Computed values

| compound | symmetry | theory | Au phonon band center [cm-1] | Cr phonon band center [cm-1] | Se phonon band center [cm-1] |
|---|---|---|---|---|---|
| AuCrSe₄ | P2/m, monoclinic | r²SCAN | 111 | 221 | 154 |